Computed values

When the Cu-Zn compound CuZn5 (space group No. 8) is calculated with DFT-r2SCAN, the imaginary part of the interband dielectric function at 3 eV is 18 and the imaginary part of the interband dielectric function at 5 eV is 3.6.
When the Ni-Pd-Zn compound NiPd3Zn12 (space group No. 123) is calculated with DFT-r2SCAN, the avg. Bader charge (Ni) is -0.29 e, the avg. Bader charge (Pd) is -0.64 e and the avg. Bader charge (Zn) is 0.19 e.
We ran r2SCAN+rVV10 on Ba4InN (space group Cmcm) and found that its Fermi-level DOS projected onto Ba 5d orbitals (per eV per Ba atom) is 0.49, its Fermi-level DOS projected onto In 5s orbitals (per eV per In atom) is 0.017, its Fermi-level DOS projected onto In 5p orbitals (per eV per In atom) is 1.24 and its Fermi-level DOS projected onto N 2p orbitals (per eV per N atom) is 0.12.
When the thallium scandium plutonium oxide TlSc2PuO8 (space group No. 65) is calculated with DFT-r2SCAN, the electron effective mass along c is 6.7 m0, the electron effective mass m_e* along the a direction is 39 m0 and the electron effective mass along b is 40 m0.
When the gadolinium iron oxide Gd4Fe4O11 (space group No. 1) is calculated with r2SCAN+U, the heat of formation is -2.71 eV atom⁻¹.
We ran r2SCAN+rVV10 on Cu4GaTe5 (space group R3m) and found that its avg. Bader charge (Cu) is 0.20 e, its avg. Bader charge (Ga) is 0.63 e and its avg. Bader charge (Te) is -0.29 e.
When Ag4GeO5 (space group I4) is calculated with r2SCAN shifted to the HSE06 gap, the RI at 589 nm (polarization ⊥ c) is 0.79 and the refractive index at 589 nm for light polarized along c is 2.21.
We ran DFT-r2SCAN on the Sc-Ni-Rh-Ir compound ScNiRhIr (space group No. 47) and found that its absorption cross section per unit volume of a small sphere in water from 400 to 700 nm is 13 μm²/μm³ and its absorption cross section per unit volume of a small sphere in water from 700 to 1350 nm is 3.1 μm²/μm³.